HSE06 gives AgAlF₆InTl [F-43m] a highest zone-centre vibration of the computed cell of 544.3 cm⁻¹. PBEsol gives Sr3CaSe4 [Cmmm] a highest zone-centre vibration of the computed cell of 200.0 cm⁻¹, a hole mass (harmonic mean over directions) of 0.393 m_e, a shear modulus (Hill average) of 30.27 GPa, a Young's modulus (Hill average) of 74.74 GPa, a Poisson's ratio (Hill average) of 0.234 and a longitudinal speed of sound in a polycrystal of 4.410 km/s. r2SCAN+D3(BJ) gives Br₃Cl₃Cs₂InNa [Fmm2] a highest zone-centre vibration of the computed cell of 262.7 cm⁻¹. r2SCAN+D4 predicts that CdF2 [P42/mnm] has a highest zone-centre vibration of the computed cell of 469.9 cm⁻¹. PET-MAD-S 1.6 (machine-learned potential) gives GaIn₂Sc₃ [P4/mmm] a highest zone-centre vibration of the computed cell of 242.5 cm⁻¹. r2SCAN gives BrFrITl [P2/m] a highest zone-centre vibration of the computed cell of 75.45 cm⁻¹ and an energy of mixing from FrTlBr2 and FrTlI2 in the R-3m structure of 16.44 meV/atom. EAM (force field) predicts that MgPd2Au [C2/m] has a highest zone-centre vibration of the computed cell of 339.7 cm⁻¹. HSE06 gives strontium plumbate [C2/m] a highest zone-centre vibration of the computed cell of 614.7 cm⁻¹. r2SCAN gives Ag₂Ba₂O₃ [C2/m] a highest zone-centre vibration of the computed cell of 597.9 cm⁻¹. PBEsol predicts that SrCa3Pb2Sn2O12 [P1] has a highest zone-centre vibration of the computed cell of 636.5 cm⁻¹ and an energy of mixing from Sr2PbSnO6 and Ca2PbSnO6 in the P21/c structure of 5.301 meV/atom. r2SCAN+rVV10 predicts that Br₄CoF₄Ni₃ [Cm] (remark: not the ground state) has a highest zone-centre vibration of the computed cell of 389.3 cm⁻¹, a largest spin moment on one atom of 2.605 μB and an energy of mixing from CoFBr and NiFBr in the P21/m structure of 2.301 meV/atom. PBEsol predicts that Mg₂N₃Nb [C2/c] has a highest zone-centre vibration of the computed cell of 779.8 cm⁻¹. HSE06 predicts that K₃Rb₃SSe₃Te₂ [R3] has a highest zone-centre vibration of the computed cell of 363.4 cm⁻¹ and an energy of mixing from RbKTeSe and RbKSSe in the P3m1 structure of 5.222 meV/atom. PBEsol gives BrH₄ILiNaO₂ [Pm] a highest zone-centre vibration of the computed cell of 3343 cm⁻¹. MACE-MPA-0 (machine-learned potential) predicts that Cu2AgSbTe4 [C2/m] has a highest zone-centre vibration of the computed cell of 188.9 cm⁻¹. r2SCAN gives CrLi₃Mo₂O₆ [C2/m] (remark: not the ground state; doubtful) a highest zone-centre vibration of the computed cell of 644.4 cm⁻¹, a largest spin moment on one atom of 2.296 μB and an energy of mixing from LiMoO2 and LiCrO2 in the R-3m structure of 45.59 meV/atom. r2SCAN predicts that Cl₆KRbSn [P3m1] has a highest zone-centre vibration of the computed cell of 308.7 cm⁻¹. r2SCAN gives CsF₃Ta [Pm-3m] (remark: doubtful: the cells may be in different spin or electronic states, so their differences needn't come from the stated change) a highest zone-centre vibration of the computed cell of 411.4 cm⁻¹. PET-OMat-S (machine-learned potential) predicts that AuCuMnPt [Pmmm] (on the lattice of MnIrPtAu) has a highest zone-centre vibration of the computed cell of 204.2 cm⁻¹. r2SCAN+D3(BJ) gives ZrTiF4 [Pm] a highest zone-centre vibration of the computed cell of 518.2 cm⁻¹ and an energy of mixing from TiF2 and ZrF2 in the R3m structure of 19.07 meV/atom. r2SCAN gives O₆OsRuSr [P312] a highest zone-centre vibration of the computed cell of 693.6 cm⁻¹. r2SCAN predicts that Cd₅O₆Zn [P31m] has a highest zone-centre vibration of the computed cell of 505.1 cm⁻¹ and an energy of mixing from ZnO and CdO in the P63mc structure of 6.003 meV/atom. MACE-MPA-0 (machine-learned potential) predicts that CrB-type GeY [Cmcm] has a highest zone-centre vibration of the computed cell of 190.0 cm⁻¹. PBEsol predicts that ordered CdTe₀.₅S₀.₅ [P-4m2] has a highest zone-centre vibration of the computed cell of 251.8 cm⁻¹ and an energy of mixing from CdTe and CdS in the F-43m structure of 37.92 meV/atom. PET-MAD-S 1.6 (machine-learned potential) predicts that CaIn₂Si₂ [C2/m] has a highest zone-centre vibration of the computed cell of 305.2 cm⁻¹. PET-OMat-S (machine-learned potential) predicts that Ni₄Pd [I4/m] has a highest zone-centre vibration of the computed cell of 265.6 cm⁻¹. r2SCAN predicts that Ga₂In₂NSb₃ [Pmm2] has a highest zone-centre vibration of the computed cell of 496.6 cm⁻¹. MACE-MPA-0 (machine-learned potential) gives AgGdO₂ [R-3m] a highest zone-centre vibration of the computed cell of 549.0 cm⁻¹. SevenNet-0 (machine-learned potential) predicts that AuCuSb₂Sn₂ [P-4m2] has a highest zone-centre vibration of the computed cell of 106.8 cm⁻¹ and an energy of mixing from AuSnSb and CuSnSb in the F-43m structure of 1.026 meV/atom. PET-OMAD-S (machine-learned potential) gives InGa2AlN2P2 [Pm] a highest zone-centre vibration of the computed cell of 535.6 cm⁻¹ and an energy of mixing from Ga3AlN2P2 and In3AlN2P2 in the Amm2 structure of 14.00 meV/atom. PBEsol gives MgNSSc [P4/mmm] a highest zone-centre vibration of the computed cell of 505.8 cm⁻¹. PET-OMAD-S (machine-learned potential) gives Ti2AlAg [P4/mmm] a highest zone-centre vibration of the computed cell of 313.9 cm⁻¹ and an energy of mixing from TiAl and TiAg in the P4/mmm structure of -6.138 meV/atom.